DFT results

- Ni3PtAs8 (space group R-3): SevenNet-l3i5 (machine-learned potential) bulk modulus 124 GPa
- KNaLi2Se2 (space group P4mm): PET-MAD-S 1.6 (machine-learned potential) bulk modulus 26 GPa
- K3Al2GaSb3H3 (space group Cm): MACE-MPA-0+D3(BJ) (machine-learned potential) bulk modulus 27 GPa
- Ca2Ni (space group I4/mcm): DFT-PBEsol bulk modulus 38 GPa
- ordered Hf0.75Ti0.25C (space group Cmmm): DFT-PBEsol bulk modulus 250 GPa
- Li2TlAsCl6 (space group R-3): MACE-MPA-0 (machine-learned potential) bulk modulus 17 GPa
- ScPOTeSe2 (space group P1): DFT-PBEsol bulk modulus 23 GPa
- Hf2ZrMoSi2 (space group Fmm2): DFT-PBEsol bulk modulus 164 GPa
- MgCdZn4Te6 (space group Pmm2): PET-OMat-S+D3(BJ) (machine-learned potential) bulk modulus 45 GPa
- TaMoGe2Si2 (space group C2/m): MACE-MPA-0 (machine-learned potential) bulk modulus 177 GPa
- ZrAgAl2 (space group P4/mmm): PET-OMAD-S (machine-learned potential) bulk modulus 105 GPa
- MgLiAgTiSe4 (space group I-4): HISS bulk modulus 41 GPa
- Mg3HgZn4S8 (space group P3m1): PET-MAD-S 1.6 (machine-learned potential) bulk modulus 65 GPa
- Cs3H2F (space group Immm): SevenNet-l3i5 (machine-learned potential) bulk modulus 5 GPa
- YCu3AgZn2 (space group Fmm2): DFT-PBEsol bulk modulus 113 GPa
- sodium hexafluorozirconate(IV) (space group P-62m): DFT-PBEsol bulk modulus 64 GPa